compound	symmetry	system	method	remark	result
ordered In0.5Ga1.5NAs	P-4m2, #115	-	HSE06	-	average DOS within approximately ±0.4 eV of the Fermi level 0.058 states/eV per atom
Te2As2S	-	sheet	sX-LDA	-	calculated smallest direct gap 1.262 eV
FeRuPt	I4mm	-	PBEsol	not the ground state	average DOS within approximately ±0.4 eV of the Fermi level 1.099 states/eV per atom; spin polarization near EF 3.10 %; highest spin magnetic moment among all atomic sites 1.873 μB; magnetocrystalline anisotropy energy (positive for an easy axis) -0.017 meV per atom; magnetocrystalline anisotropy energy per unit volume (positive values favor an easy axis) -0.203 MJ/m³; μ_orb of the most magnetic element 0.046 μB
Nb2NiPt	P2/m, #10	4/4 SL	PET-OMat-S (machine-learned potential)	-	average volume per atom 15.6 Å^3/atom
Cu2TlInSe4	P222_1, #17	2/2 SL	HSE06	doubtful: it includes the strain energy of another functional's geometry	formation energy -0.46 eV/atom
CuInSeS	Pmm2, #25	3/3 SL	HSE06	-	average volume per atom 23.1 Å^3/atom
HfCuGa	P6_3/mmc, #194	-	LDA	-	formation energy -0.42 eV/atom
Rh4Ni	I4/mmm, #139	-	PBEsol	-	average volume per atom 12.9 Å^3/atom
SiS2	-	two-dimensional (2D) nanosheet, parallel-stacked bilayer with S directly above non-interfacial S	r2SCAN+D4	-	bilayer E_bind per unit area 0.240 J/m^2
HfTiPd6	P4/mmm	2 + 2 superlattice	PBEsol	-	formation energy -0.78 eV/atom
MoWAl10	P312	1 + 1 superlattice	r2SCAN	-	average DOS within approximately ±0.4 eV of the Fermi level 0.177 states/eV per atom
In2As2TeSSe4	P3m1	1 + 1 superlattice	r2SCAN+rVV10	-	average volume per atom 24.9 Å^3/atom